First-principles data

| compound | space group | case | theory | specific surface energy [J/m²] |
|---|---|---|---|---|
| Ca2Pd3 | Immm, #71 | (112)-oriented surface | r2SCAN | 1.0 |
| Ag2HgSnTe2Se2 | P1, #1 | (011)-oriented surface | r2SCAN+rVV10 | 0.3 |
| Zr2ZnAl3 | R-3m, #166 | (01-15)-oriented surface | r2SCAN | 1.9 |
| zircon-type erbium vanadate | - | (100)-oriented surface | r2SCAN | 0.7 |